Computed values

* Ti₂InN [P6₃/mmc], at T = 300 K: r2SCAN cutoff frequency for 50% of the phonon heat transport 106 cm⁻¹, cutoff frequency for 90% of the phonon heat transport 217 cm⁻¹
* Cd₂Si₂As₃P [C2], at T = 300 K: r2SCAN cutoff frequency for 50% of the phonon heat transport 31 cm⁻¹, cutoff frequency for 90% of the phonon heat transport 73 cm⁻¹
* wurtz-stannite AgCd₂GaS₄, at T = 300 K: r2SCAN cutoff frequency for 50% of the phonon heat transport 25 cm⁻¹, cutoff frequency for 90% of the phonon heat transport 68 cm⁻¹
* half-Heusler ZrCoBi, at T = 300 K: r2SCAN cutoff frequency for 50% of the phonon heat transport 71 cm⁻¹, cutoff frequency for 90% of the phonon heat transport 162 cm⁻¹
* KMgSb [P4/nmm], at 600 K: r2SCAN+rVV10 cutoff frequency for 50% of the phonon heat transport 51 cm⁻¹, cutoff frequency for 90% of the phonon heat transport 106 cm⁻¹
* LiInMo2O8 [C2/c], at 300 K: r2SCAN cutoff frequency for 50% of the phonon heat transport 69 cm⁻¹, cutoff frequency for 90% of the phonon heat transport 241 cm⁻¹
* Mg₃WN₃ [Cmcm], at T = 300 K: r2SCAN cutoff frequency for 50% of the phonon heat transport 72 cm⁻¹, cutoff frequency for 90% of the phonon heat transport 230 cm⁻¹
* Hf₃AlN [Cmcm], at T = 600 K: r2SCAN cutoff frequency for 50% of the phonon heat transport 84 cm⁻¹, cutoff frequency for 90% of the phonon heat transport 134 cm⁻¹
* NiSO₄ [Pmn2₁], at T = 300 K: r2SCAN+U cutoff frequency for 50% of the phonon heat transport 77 cm⁻¹, cutoff frequency for 90% of the phonon heat transport 164 cm⁻¹
* BaSrCa2Te4 [P2/m], at 600 K: r2SCAN+rVV10 cutoff frequency for 50% of the phonon heat transport 43 cm⁻¹, cutoff frequency for 90% of the phonon heat transport 88 cm⁻¹
* MgTa2S4 [Imm2], at 600 K: r2SCAN cutoff frequency for 50% of the phonon heat transport 76 cm⁻¹, cutoff frequency for 90% of the phonon heat transport 125 cm⁻¹
* MnAs₂O₄ [P4₂/mbc], at T = 600 K: r2SCAN+U cutoff frequency for 50% of the phonon heat transport 50 cm⁻¹, cutoff frequency for 90% of the phonon heat transport 338 cm⁻¹
* MgFeP₂O₇ [P1̄], at T = 300 K: r2SCAN+U cutoff frequency for 50% of the phonon heat transport 70 cm⁻¹, cutoff frequency for 90% of the phonon heat transport 201 cm⁻¹
* SrBON [P21/c], at 300 K: r2SCAN cutoff frequency for 50% of the phonon heat transport 55 cm⁻¹, cutoff frequency for 90% of the phonon heat transport 146 cm⁻¹
* Cs₃SbS₃ [P2₁3], at T = 300 K: r2SCAN+rVV10 cutoff frequency for 50% of the phonon heat transport 16 cm⁻¹, cutoff frequency for 90% of the phonon heat transport 43 cm⁻¹
* SrZn₂WN₄ [I4̄2m], at T = 600 K: r2SCAN cutoff frequency for 50% of the phonon heat transport 59 cm⁻¹, cutoff frequency for 90% of the phonon heat transport 151 cm⁻¹
* ordered Ge₀.₅Si₀.₅ [P6̄m2], at T = 600 K: r2SCAN cutoff frequency for 50% of the phonon heat transport 64 cm⁻¹, cutoff frequency for 90% of the phonon heat transport 135 cm⁻¹
* VSb₂Se₄ [C2/m], at T = 600 K: r2SCAN+rVV10 cutoff frequency for 50% of the phonon heat transport 34 cm⁻¹, cutoff frequency for 90% of the phonon heat transport 93 cm⁻¹
* Ca₂Cr₃O₈ [P1̄], at T = 600 K: r2SCAN+U cutoff frequency for 50% of the phonon heat transport 80 cm⁻¹, cutoff frequency for 90% of the phonon heat transport 223 cm⁻¹
* wollastonite (CaSiO₃) [P1̄], at T = 600 K: r2SCAN cutoff frequency for 50% of the phonon heat transport 72 cm⁻¹, cutoff frequency for 90% of the phonon heat transport 384 cm⁻¹
* AuInS₂ [R3̄m], at T = 600 K: r2SCAN cutoff frequency for 50% of the phonon heat transport 36 cm⁻¹, cutoff frequency for 90% of the phonon heat transport 107 cm⁻¹
* Gd₂MoO₆ [C2/c], at T = 600 K: r2SCAN cutoff frequency for 50% of the phonon heat transport 52 cm⁻¹, cutoff frequency for 90% of the phonon heat transport 291 cm⁻¹
* NaErO₂ [C2/c], at T = 300 K: r2SCAN cutoff frequency for 50% of the phonon heat transport 60 cm⁻¹, cutoff frequency for 90% of the phonon heat transport 167 cm⁻¹
* MnFeTi(PO₄)₃ [R3c], at T = 600 K: r2SCAN+U cutoff frequency for 50% of the phonon heat transport 58 cm⁻¹, cutoff frequency for 90% of the phonon heat transport 300 cm⁻¹